First-principles data

Within optB88-vdW, In2Al3AsP4 (No. 160) is found to have an energy of formation of -0.49 eV/atom.

TiWMn (No. 107) (+2% biaxial strain in the (110) plane) was studied in PBEsol, where its volume equals 14.1 Å³/atom.